Simulation summary

Calculations on a Ga atom (bonded to 4 O; 3.69 Å from the defect) at an O vacancy (charge 0; the missing O was bonded to 1 In, 1 Ga and 1 Zn; nearest metals Ga at 1.5 Å, Zn at 1.7 Å, In at 2.1 Å, Ga at 2.8 Å and Ga at 3.3 Å) in a-InGaZnO₄ at a low density of 5.53 g/cm³ with r2SCAN meta-GGA (remark: such values missed their lab check; a learned potential made the glass) yield a ⁷¹Ga QCC (C_Q) of -13.6 MHz and an asymmetry parameter of the nuclear quadrupole interaction of 0.75.